PET-MAD-S 1.6 (machine-learned potential) predicts that Au2RhSc in P4/mmm, tetragonal (+3% strain along the [110] axis, no transverse cell relaxation) (remark: without LO-TO splitting) has a top zone-centre optical mode of 205 cm⁻¹.
MACE-MPA-0 (machine-learned potential) gives TaVMoRu in P4mm (remark: without LO-TO splitting) a top zone-centre optical mode of 286 cm⁻¹.
rev-vdW-DF2 predicts that AuCa2 in Cmce, orthorhombic (remark: without LO-TO splitting) has a top zone-centre optical mode of 179 cm⁻¹.
SevenNet-l3i5 (machine-learned potential) predicts that ordered Mg0.8Zn0.2Se in R3m, rhombohedral (in the Mg4ZnS5 lattice) (remark: without LO-TO splitting) has a top zone-centre optical mode of 381 cm⁻¹.
hybrid DFT (HSE06) predicts that Sc3MgO in Pm-3m, cubic (+3% shear deformation between [110] and [001]) (remark: without LO-TO splitting) has a top zone-centre optical mode of 407 cm⁻¹.
DFT-PBEsol gives Al2FeMn in P4/mmm, tetragonal ((100)-plane biaxial strain: +2%) (remark: without LO-TO splitting) a top zone-centre optical mode of 340 cm⁻¹.
PET-OMAD-S (machine-learned potential) predicts that IrBi2 in Fm-3m, cubic (remark: without LO-TO splitting) has a top zone-centre optical mode of 116 cm⁻¹.
MACE-MPA-0 (machine-learned potential) predicts that RhTa in P4/mmm, tetragonal (in the VRh lattice) (remark: without LO-TO splitting) has a top zone-centre optical mode of 261 cm⁻¹.
PBE0-1/3 predicts that Zn4MgSTe4 in I-4, tetragonal (remark: without LO-TO splitting) has a top zone-centre optical mode of 281 cm⁻¹.
DFT (r2SCAN) gives CdHg6Te7 in R3m (remark: without LO-TO splitting) a top zone-centre optical mode of 147 cm⁻¹.
DFT (r2SCAN) gives BaMg2SeS2 in Immm (+1.5% uniaxial strain along [001]) (remark: without LO-TO splitting) a top zone-centre optical mode of 295 cm⁻¹.
DFT-PBEsol gives GaVZr in I4/mmm, tetragonal (in the ZrVSn lattice) (remark: without LO-TO splitting) a top zone-centre optical mode of 213 cm⁻¹.
DFT-PBEsol predicts that MgSrSb in I4/mmm, tetragonal (P = 4 GPa) (remark: without LO-TO splitting) has a top zone-centre optical mode of 252 cm⁻¹.
DFT-PBEsol predicts that HfCuSn in P63mc (-2% uniaxial strain along [1-100]) (remark: without LO-TO splitting) has a top zone-centre optical mode of 225 cm⁻¹.
DFT-PBEsol predicts that Ta6O in C2/m, monoclinic ((001)-plane biaxial strain: +2.4%) (remark: without LO-TO splitting) has a top zone-centre optical mode of 644 cm⁻¹.
SevenNet-l3i5 (machine-learned potential) predicts that SrPt2Hg3 in P6/mmm (remark: without LO-TO splitting) has a top zone-centre optical mode of 160 cm⁻¹.